| Crystal | Case | Method | Remark | Force acting on the projectile [eV/Å] | Projectile distance to the closest platinum atom [angstrom] | Projectile position along the inward surface normal, with the highest host atom as zero [angstrom] | E_kin,proj [eV] |
|---|---|---|---|---|---|---|---|
| clean (111) surface of platinum | one impact of a neutral 6.8 eV Xe atom, incident at 30° from the normal, on a line that passes 0.61 Å from Pt at the top and 0.42 Å from Pt 2.3 Å below the top, slab at 0 K, at the moment of the greatest force on the projectile | r2SCAN molecular dynamics | one trajectory, not a mean | 13.5 | 2.14 | -1.62 | 1.34 |